Simulation summary

Calculations on monoclinic Bi2ZnTiO6 (bismuth zinc titanate) in #8 with r2SCAN+rVV10 yield an elastic tensor component C46 of 8.2 GPa.
With DFT-r2SCAN, we obtain for orthorhombic MgRuPtSn in #47 an elastic tensor component C44 of 92.8 GPa, an elastic tensor component C55 of 84.9 GPa and an elastic tensor component C66 of 102 GPa.